First-principles data

Formula & System & Theory & Remark & Result \\
\hline
ZrSSe (Se-Zr-S from the bottom) on GaSe bilayer with the GaSe layer on AbbA and the ZrSSe layer on CaB sites & stacking written from the bottom layer up, anion sites capitalized, lattice mismatch fully accommodated by strain & r2SCAN+rVV10 & not checked against measurements & E_rel vs. AbbA BcA stacking 12.27 meV per unit cell; vertical distance between the nearest atomic planes of adjacent layers 3.267 angstrom; potential step ΔV (upper minus lower vacuum) 71.1 mV; interlayer shear mode frequency in the rigid-layer approximation 12.3 cm-1; wavenumber of the rigid-layer breathing mode 28.3 cm-1; interlayer electron transfer (bottom to top) 0.08 ×10¹² cm⁻² \\
a bilayer of SnSSe (S-Sn-Se from the bottom) on GaSe midway between AbbA BcA and AbbA CaB stacking & sites lettered from the bottom, anions in capitals, strained to a common lattice & HSE06-D3(BJ) on r2SCAN+rVV10 geometries & not checked against measurements; sensitive to the layer spacing, which this method didn't relax & E_rel vs. AbbA BcA stacking 28.03 meV per unit cell \\